{"formula": "orthorhombic FeCoP (iron cobalt phosphide)", "sg": "Pnma", "xc": "r2SCAN", "density ρ [g cm⁻³]": 7.51, "E_hull (compound itself excluded from the hull) [meV atom⁻¹]": -30, "cohesive energy E_c [eV atom⁻¹]": 4.68}
{"formula": "tetragonal intermetallic AcMgPb", "sg": "I4/mmm", "xc": "PBEsol", "density ρ [g cm⁻³]": 8.12, "E_hull (compound itself excluded from the hull) [meV atom⁻¹]": -24, "DOS at E_F [per eV per atom]": 0.64}
{"formula": "orthorhombic intermetallic Y₆MgNi₂", "sg": "Immm", "xc": "r2SCAN", "density ρ [g cm⁻³]": 4.81, "E_hull (compound itself excluded from the hull) [meV atom⁻¹]": 15, "cohesive energy E_c [eV atom⁻¹]": 4.16, "DOS at E_F [per eV per atom]": 1.07}
{"formula": "tetragonal intermetallic BaLa₈Ir₅", "sg": "I4/m", "xc": "r2SCAN", "density ρ [g cm⁻³]": 8.21, "E_hull (compound itself excluded from the hull) [meV atom⁻¹]": 175, "cohesive energy E_c [eV atom⁻¹]": 5.43, "DOS at E_F [per eV per atom]": 0.89}
{"formula": "rhombohedral SnGe₇Te₈", "sg": "R3m", "xc": "r2SCAN+rVV10", "density ρ [g cm⁻³]": 6.13, "E_hull (compound itself excluded from the hull) [meV atom⁻¹]": 30, "cohesive energy E_c [eV atom⁻¹]": 3.31}
{"formula": "cubic intermetallic Nb₃W₅", "sg": "Im-3m", "xc": "r2SCAN", "density ρ [g cm⁻³]": 15.04, "E_hull (compound itself excluded from the hull) [meV atom⁻¹]": 13, "cohesive energy E_c [eV atom⁻¹]": 7.44, "DOS at E_F [per eV per atom]": 0.44}
{"formula": "orthorhombic Hf₄CN", "sg": "Imma", "xc": "r2SCAN", "density ρ [g cm⁻³]": 12.91, "E_hull (compound itself excluded from the hull) [meV atom⁻¹]": 52, "cohesive energy E_c [eV atom⁻¹]": 7.34, "DOS at E_F [per eV per atom]": 0.61}
{"formula": "glaserite-type V₂ScK₃O₈", "xc": "r2SCAN", "density ρ [g cm⁻³]": 3.06, "E_hull (compound itself excluded from the hull) [meV atom⁻¹]": -32, "cohesive energy E_c [eV atom⁻¹]": 5.55}
{"formula": "W2OsB2", "sg": "Pnnm", "xc": "r2SCAN", "density ρ [g cm⁻³]": 17.25, "E_hull (compound itself excluded from the hull) [meV atom⁻¹]": 35, "cohesive energy E_c [eV atom⁻¹]": 7.56, "DOS at E_F [per eV per atom]": 0.48}
{"formula": "rhombohedral Sc₈C₃N", "sg": "R-3m", "xc": "r2SCAN", "density ρ [g cm⁻³]": 3.30, "E_hull (compound itself excluded from the hull) [meV atom⁻¹]": -1, "cohesive energy E_c [eV atom⁻¹]": 5.79, "DOS at E_F [per eV per atom]": 0.41}
{"formula": "TiV2O7", "sg": "Pa-3", "xc": "r2SCAN", "density ρ [g cm⁻³]": 2.77, "E_hull (compound itself excluded from the hull) [meV atom⁻¹]": -18, "cohesive energy E_c [eV atom⁻¹]": 6.14}
{"formula": "orthorhombic Nd₂PdGe₃ (neodymium palladium germanide)", "sg": "Pmm2", "xc": "r2SCAN", "density ρ [g cm⁻³]": 7.66, "E_hull (compound itself excluded from the hull) [meV atom⁻¹]": 37, "DOS at E_F [per eV per atom]": 0.36}
{"formula": "Sc2RuZn3", "sg": "P63/mmc", "xc": "r2SCAN", "density ρ [g cm⁻³]": 6.62, "E_hull (compound itself excluded from the hull) [meV atom⁻¹]": 36, "cohesive energy E_c [eV atom⁻¹]": 3.56, "DOS at E_F [per eV per atom]": 0.69}
{"formula": "orthorhombic copper germanium sulphide", "sg": "Imm2", "xc": "r2SCAN", "density ρ [g cm⁻³]": 4.47, "E_hull (compound itself excluded from the hull) [meV atom⁻¹]": 11, "cohesive energy E_c [eV atom⁻¹]": 3.83, "DOS at E_F [per eV per atom]": 0.04, "observed": "Cu2GeS3 (α, tetragonal): density = 4.34 g/cm³ (experimental)"}
{"formula": "tetragonal Nb₅Se₄ (niobium selenide)", "sg": "I4/m", "xc": "r2SCAN", "density ρ [g cm⁻³]": 7.60, "E_hull (compound itself excluded from the hull) [meV atom⁻¹]": 12, "cohesive energy E_c [eV atom⁻¹]": 5.50, "DOS at E_F [per eV per atom]": 0.53}
{"formula": "trigonal Y₄ZrSi₃ (yttrium zirconium silicide)", "sg": "P-31m", "xc": "r2SCAN", "density ρ [g cm⁻³]": 4.70, "E_hull (compound itself excluded from the hull) [meV atom⁻¹]": 38, "cohesive energy E_c [eV atom⁻¹]": 5.29, "DOS at E_F [per eV per atom]": 0.52}
{"formula": "monoclinic P₄Se₅", "sg": "P2₁", "xc": "r2SCAN+rVV10", "density ρ [g cm⁻³]": 3.61, "E_hull (compound itself excluded from the hull) [meV atom⁻¹]": 17, "cohesive energy E_c [eV atom⁻¹]": 3.13}
{"formula": "tetragonal intermetallic Sc₂Mo", "sg": "I4/mmm", "xc": "r2SCAN", "density ρ [g cm⁻³]": 4.90, "cohesive energy E_c [eV atom⁻¹]": 4.36, "DOS at E_F [per eV per atom]": 1.259}
{"formula": "rhombohedral intermetallic MnCo₅Ga₄", "sg": "R-3m", "xc": "r2SCAN", "density ρ [g cm⁻³]": 8.94, "E_hull (compound itself excluded from the hull) [meV atom⁻¹]": 1, "cohesive energy E_c [eV atom⁻¹]": 4.03, "DOS at E_F [per eV per atom]": 0.58}
{"formula": "tetragonal FeMg₃₀GeO₃₂", "sg": "P4/mmm", "xc": "r2SCAN+U", "density ρ [g cm⁻³]": 3.75, "E_hull (compound itself excluded from the hull) [meV atom⁻¹]": 55}
{"formula": "hexagonal Hf₂InP (hafnium indium phosphide)", "sg": "P6₃/mmc", "xc": "r2SCAN+rVV10", "density ρ [g cm⁻³]": 10.26, "E_hull (compound itself excluded from the hull) [meV atom⁻¹]": 26, "cohesive energy E_c [eV atom⁻¹]": 5.77, "DOS at E_F [per eV per atom]": 0.29}
{"formula": "trigonal ZnCaTeS", "sg": "P3m1", "xc": "r2SCAN", "density ρ [g cm⁻³]": 3.70, "E_hull (compound itself excluded from the hull) [meV atom⁻¹]": 164, "cohesive energy E_c [eV atom⁻¹]": 3.55}
{"formula": "X2-scandium monosilicate", "xc": "r2SCAN+rVV10", "density ρ [g cm⁻³]": 3.54, "E_hull (compound itself excluded from the hull) [meV atom⁻¹]": 16, "cohesive energy E_c [eV atom⁻¹]": 7.04, "observed": "density = 3.52 g/cm³ (monoclinic C2/c, single crystal)"}
{"formula": "Y8C5", "sg": "C2/m", "xc": "r2SCAN", "density ρ [g cm⁻³]": 4.71, "cohesive energy E_c [eV atom⁻¹]": 5.84}
{"formula": "monoclinic mercuric molybdate", "sg": "C2/c", "xc": "r2SCAN", "density ρ [g cm⁻³]": 7.24, "E_hull (compound itself excluded from the hull) [meV atom⁻¹]": -63, "cohesive energy E_c [eV atom⁻¹]": 4.49}
{"formula": "Mn6FeCo5", "sg": "Immm", "xc": "r2SCAN", "density ρ [g cm⁻³]": 7.94, "E_hull (compound itself excluded from the hull) [meV atom⁻¹]": 132, "cohesive energy E_c [eV atom⁻¹]": 4.06, "DOS at E_F [per eV per atom]": 0.56}
{"formula": "Li2ZrS3", "sg": "C2/m", "xc": "r2SCAN+D4", "density ρ [g cm⁻³]": 3.13, "E_hull (compound itself excluded from the hull) [meV atom⁻¹]": -49}
{"formula": "Dy3CuO", "sg": "Cmcm", "xc": "r2SCAN", "density ρ [g cm⁻³]": 9.45, "E_hull (compound itself excluded from the hull) [meV atom⁻¹]": 29, "DOS at E_F [per eV per atom]": 0.68}
{"formula": "monoclinic Hf₄C₃ (hafnium carbide)", "sg": "C2/m", "xc": "r2SCAN", "density ρ [g cm⁻³]": 12.48, "E_hull (compound itself excluded from the hull) [meV atom⁻¹]": 13, "cohesive energy E_c [eV atom⁻¹]": 7.87, "DOS at E_F [per eV per atom]": 0.29}
{"formula": "YbPb", "sg": "P4/mmm", "xc": "r2SCAN", "density ρ [g cm⁻³]": 11.15, "E_hull (compound itself excluded from the hull) [meV atom⁻¹]": -18, "cohesive energy E_c [eV atom⁻¹]": 3.06}
{"formula": "monoclinic HgCu₂SiSeS₃", "sg": "Cm", "xc": "r2SCAN", "density ρ [g cm⁻³]": 5.51, "E_hull (compound itself excluded from the hull) [meV atom⁻¹]": 30, "cohesive energy E_c [eV atom⁻¹]": 3.49}
{"formula": "orthorhombic LaNaSiO₄", "sg": "Pnma", "xc": "r2SCAN", "density ρ [g cm⁻³]": 4.52, "E_hull (compound itself excluded from the hull) [meV atom⁻¹]": 7, "cohesive energy E_c [eV atom⁻¹]": 6.17}